Li9NSe3 (Pm-3m), on the lattice of Li9NS3 by HSE06 => computed band gap 3.18 eV
Ba4SbO6 (R-3c) by MS-PBEl => computed band gap 0.00 eV
TiNBr (R3̄m) by HSE06+D3(BJ) => computed band gap 1.42 eV
MgGa₂Te₄ (I422), under 2 GPa pressure by HSE12s => computed band gap 0.17 eV
Sr₂PdLiAs₂ (P6̄m2) by r2SCAN => computed band gap 0.00 eV
SrPtO₃ (P6₃22) by M06-HF => computed band gap 10.84 eV
V₂CrIr₉ (P4/mmm) by HSEsol => computed band gap 0.00 eV
Co₃Ni₃Ge₂Si₂ (Cm) by HSEsol => computed band gap 0.00 eV